PBEsol+DMFT predicts that tetragonal FePt₄Ni₃ (No. 99) has a largest lasting moment of a d shell in the paramagnet of 2.795 μB and a largest instantaneous moment of a d shell of 2.965 μB.
PBEsol+DMFT predicts that tetragonal BaRuIrAs₂ (No. 119) has a largest lasting moment of a d shell in the paramagnet of 0.035 μB, a largest instantaneous moment of a d shell of 1.459 μB and a mass enhancement of the quasiparticles of 1.044.
PBEsol+DMFT predicts that triclinic Cu₂Mn₂Ga₂Se₅S (No. 1) (remark: not the ground state) has a largest lasting moment of a d shell in the paramagnet of 4.759 μB and a largest instantaneous moment of a d shell of 4.785 μB.
PBEsol+DMFT predicts that cubic Ir₄Cu₃O₁₂ (No. 204) has a largest lasting moment of a d shell in the paramagnet of 0.035 μB and a largest instantaneous moment of a d shell of 0.331 μB.
PBEsol+DMFT gives a Bi-on-Sn substitution in trigonal Ba₃MnSn₂O₉ (No. 164) (1 out of 4) a largest lasting moment of a d shell in the paramagnet of 3.275 μB and a largest instantaneous moment of a d shell of 3.462 μB.
PBEsol+DMFT predicts that a Fe-on-Co substitution (site 1 of 2) in tetragonal Mn₂IrCo₂NiGa₂ (No. 115) (1 out of 8) has a largest lasting moment of a d shell in the paramagnet of 3.494 μB and a largest instantaneous moment of a d shell of 3.666 μB.
PBEsol+DMFT gives tetragonal SrRhCoAs₂(100) surface (No. 119) (5.9 Å slab) a largest lasting moment of a d shell in the paramagnet of 0.358 μB, a largest instantaneous moment of a d shell of 1.452 μB and a mass enhancement of the quasiparticles of 1.254.
PBEsol+DMFT gives tetragonal Hf₅MoFe₄ (No. 123) a largest lasting moment of a d shell in the paramagnet of 0.198 μB, a largest instantaneous moment of a d shell of 1.771 μB and a mass enhancement of the quasiparticles of 1.279.
PBEsol+DMFT gives tetragonal Cd₄MnS₄Se(100) surface (No. 82) (13.8 Å slab) a largest lasting moment of a d shell in the paramagnet of 4.811 μB and a largest instantaneous moment of a d shell of 4.831 μB.
PBEsol+DMFT predicts that cubic Mn₂FeGe (No. 216) has a largest lasting moment of a d shell in the paramagnet of 2.495 μB and a largest instantaneous moment of a d shell of 2.886 μB.
PBEsol+DMFT gives Cu substituting for Ni in Rb2NiF4 (I4/mmm) (1 in 4) a largest lasting moment of a d shell in the paramagnet of 1.931 μB and a largest instantaneous moment of a d shell of 1.948 μB.
PBEsol+DMFT predicts that the (110) surface of MnRhNiAl (F-43m) (8.3 Å film) has a largest lasting moment of a d shell in the paramagnet of 3.925 μB and a largest instantaneous moment of a d shell of 4.022 μB.
PBEsol+DMFT predicts that a neutral Hf vacancy in cubic ScHfCo₄ (No. 216) (24-atom supercell) has a largest lasting moment of a d shell in the paramagnet of 0.384 μB and a largest instantaneous moment of a d shell of 1.495 μB.
PBEsol+DMFT predicts that orthorhombic YTiO₃ has a largest lasting moment of a d shell in the paramagnet of 0.878 μB and a largest instantaneous moment of a d shell of 1.332 μB.
PBEsol+DMFT gives tetragonal Ta₄MoC₄(100) surface (No. 87) (3.5 Å slab) a largest lasting moment of a d shell in the paramagnet of 1.257 μB and a largest instantaneous moment of a d shell of 2.117 μB.
PBEsol+DMFT predicts that an Al-on-Ga substitution (next to 4 Co and 4 Fe) in tetragonal FeCo₃Ga₄ (No. 123) (25% Al doping) (remark: doubtful: the result may owe much to the strain of another method's geometry) has a largest lasting moment of a d shell in the paramagnet of 0.660 μB and a largest instantaneous moment of a d shell of 1.796 μB.
PBEsol+DMFT predicts that a neutral Te-on-Pd antisite in kotulskite (PdTe) (P63/mmc) (32-atom cell) has a largest lasting moment of a d shell in the paramagnet of 0.033 μB and a largest instantaneous moment of a d shell of 0.747 μB.
PBEsol+DMFT predicts that cubic HfZrMoIr (No. 216) has a largest lasting moment of a d shell in the paramagnet of 0.203 μB and a largest instantaneous moment of a d shell of 1.690 μB.
PBEsol+DMFT predicts that neutral Mn on the Mg site (next to 1 Bi, 10 Mg and 1 Mn) in hexagonal Mg₁₄MnBi (No. 187) (32-atom supercell) has a largest lasting moment of a d shell in the paramagnet of 3.726 μB and a largest instantaneous moment of a d shell of 3.801 μB.
PBEsol+DMFT predicts that the (110) surface of CaRu2Ga3 (Cmcm) (6.0 Å film) has a largest lasting moment of a d shell in the paramagnet of 0.141 μB, a largest instantaneous moment of a d shell of 1.468 μB and a mass enhancement of the quasiparticles of 1.182.
PBEsol+DMFT predicts that orthorhombic TaNb₃O₈ (No. 71) has a largest lasting moment of a d shell in the paramagnet of 0.194 μB, a largest instantaneous moment of a d shell of 1.439 μB and a mass enhancement of the quasiparticles of 1.148.
PBEsol+DMFT predicts that a Pb-on-Sb substitution (site 1 of 2) in cubic MnCoSb (No. 225) (1 out of 8) has a largest lasting moment of a d shell in the paramagnet of 3.764 μB and a largest instantaneous moment of a d shell of 3.868 μB.
PBEsol+DMFT predicts that TiWN (I41md) has a largest lasting moment of a d shell in the paramagnet of 0.109 μB, a largest instantaneous moment of a d shell of 1.514 μB and a mass enhancement of the quasiparticles of 1.116.
PBEsol+DMFT predicts that a (100) film of LaPdGe2Si (about 11 Å thick (on the ordered crystal's own axes), with Y for the outermost La) has a largest lasting moment of a d shell in the paramagnet of 0.023 μB, a largest instantaneous moment of a d shell of 0.781 μB and a mass enhancement of the quasiparticles of 1.004.